First-principles data

Ba₂MgFe₂B₂P₄O₁₈ in P1 by r²SCAN+U -> volume 13 Å³ per atom
Pt₂CuAu₆ in C2/m by DFT-r2SCAN -> volume 16 Å³ per atom
HoCrB₄ in Pbam by DFT-r2SCAN -> volume 10 Å³ per atom
KPtTeO₆ in P312 by DFT-r2SCAN -> volume 16 Å³ per atom
Sc2AgAl2 in P4/mbm by DFT-r2SCAN -> volume 20 Å³ per atom
Ba₂Pt₄Sn₃Ge in P4̄m2 by DFT-r2SCAN -> volume 24 Å³ per atom
KNb₃O₆(SeO₃)₂ in Pbcm by DFT-r2SCAN -> volume 14 Å³ per atom
Hf₂Pt₂CuZn in Ibam by DFT-r2SCAN -> volume 17 Å³ per atom
TaAu₃ in Pmmn by DFT-r2SCAN -> volume 17 Å³ per atom
SrAs₂O₆ in C2/c by DFT-r2SCAN -> volume 13 Å³ per atom
La3ZnIn in Cmcm by DFT-r2SCAN -> volume 31 Å³ per atom
TaRh2Pt in P4/mmm by DFT-r2SCAN -> volume 15 Å³ per atom
CsCeCoS₃ in Cmcm by r²SCAN+rVV10 -> volume 27 Å³ per atom
AgZnAl in P3m1 by DFT-r2SCAN -> volume 16 Å³ per atom
Sr3AlBi3 in Cmce by r²SCAN+rVV10 -> volume 36 Å³ per atom
VMnFe14 in Cmmm by DFT-r2SCAN -> volume 12 Å³ per atom
TiTaMnCo in F4̄3m by DFT-r2SCAN -> volume 14 Å³ per atom
BaCdBiF in P4/nmm by r²SCAN+rVV10 -> volume 26 Å³ per atom
MgRh₆Ge₄ in P6̄m2 by DFT-r2SCAN -> volume 15 Å³ per atom
CaIn2Te4 in Cccm by r²SCAN+rVV10 -> volume 34 Å³ per atom
La₃BC₃ in Cmcm by DFT-r2SCAN -> volume 18 Å³ per atom
AgCrO₄ in Cmcm by DFT-r2SCAN -> volume 14 Å³ per atom
Ti₄AlC₂Sb in P6̄m2 by DFT-r2SCAN -> volume 14 Å³ per atom
ScHfPTe in R3m by DFT-r2SCAN -> volume 21 Å³ per atom
Li₂MgPd₂In₂ in R3̄m by DFT-r2SCAN -> volume 17 Å³ per atom
Tl₃UF₇ in Cm by r²SCAN+U -> volume 20 Å³ per atom
Na₄PbSi₂Te₆ in C2 by r²SCAN+rVV10 -> volume 31 Å³ per atom
CuAu₈Ga₂ in C2/m by DFT-r2SCAN -> volume 18 Å³ per atom
MnRh4Ga5 in P4/mmm by DFT-r2SCAN -> volume 14 Å³ per atom
Pd₂AgSe in Cmcm by DFT-r2SCAN -> volume 17 Å³ per atom
CaCu in Pnma by DFT-r2SCAN -> volume 24 Å³ per atom
Sr₂Zn₄Ga₃Sn in P4̄m2 by DFT-r2SCAN -> volume 21 Å³ per atom